We ran r²SCAN on Sn substituting for In in Ag5ZnIn (space group P4/mmm) (1 in 4) and found that its ΔE_sub is 0.31 eV. We ran GGA-PBEsol on SrCaNiZn (space group R3m) (remark: without LO-TO splitting) and found that its top zone-centre optical mode is 216 cm-1. When WSi2O6 (space group C2/c) is calculated with B1WC, the calculated largest Eg near the Fermi energy is 1.869 eV and the calculated E_gap (HOMO-LUMO) is 1.287 eV. We ran GGA-PBEsol on the (11-20) surface of ZrNb2CrC4 (space group R3m) (7.9 Å film) and found that its WF is 3.76 eV. When AgCrTe2 (space group R-3m) is calculated with GGA-PBEsol (remark: without LO-TO splitting), the top zone-centre optical mode is 252 cm-1. When tetragonal BaO2 is calculated with HSE, the calculated bandgap is 3.80 eV. We ran HSE on a (110) film of LaYRuCu (about 7 Å thick) and found that its electronic density of states near the Fermi level (within about 0.2 eV) is 0.628 states/eV per atom. We ran HSE on a (100)-oriented film of CaMgGa2Al (thickness ≈ 11 Å, Sn substituted for the outermost Al) and found that its electronic density of states near the Fermi level (within about 0.2 eV) is 0.332 states/eV per atom. We ran GGA-PBEsol on CaScNi2Al4 (space group Amm2) and found that its electronic density of states near the Fermi level (within about 0.4 eV) is 0.494 states/eV per atom. We ran r²SCAN+D3(BJ) on Ca4Al3Si (space group Pmm2) and found that its electronic density of states near the Fermi level (within about 0.4 eV) is 0.543 states/eV per atom. We ran r²SCAN on a neutral Si vacancy (9-fold site) in HfMoSi4 (space group P4/mmm) (24-atom cell, from the pure elements) (remark: doubtful: a label or description may not fit the structure that was computed) and found that its ΔEf is 1.97 eV. We ran r²SCAN on a (10-10)-oriented film of Fe3Al (thickness ≈ 9 Å, indexed as {10-10} in the underlying hexagonal cell) and found that its magnetic moment is 1.84 μ_B/atom. Experimentally, ZnGeAs2 (I-42d) has a transverse speed of sound of 2.73 km/s and a Debye temperature of 263 K (from elastic constants). When chalcopyrite ZnGeAs2 is calculated with MACE-MPA-0 (machine-learned potential), the C44 is 36.25 GPa, the ν_VRH is 0.311, the vL (polycrystal) is 4.427 km s⁻¹, the vt (polycrystal) is 2.318 km s⁻¹ and the Debye temperature ΘD from the average sound velocity is 269.6 K. We ran LDA on the (001) surface plane of Sr2TcO4 (space group I4/mmm) (film 12.8 angstroms in thickness) and found that its electronic density of states near the Fermi level (within about 0.2 eV) is 0.339 states/eV per atom. We ran r²SCAN on Mg6RhAg (space group I4/mmm) and found that its electronic density of states near the Fermi level (within about 0.4 eV) is 0.330 states/eV per atom. We ran r²SCAN+D3(BJ)-ATM on a neutral Sn vacancy (next to 2 Si and 2 Sn) in Sn4GeSi3 (space group Amm2) (32-atom cell, from the pure elements) and found that its ΔEf is 2.68 eV.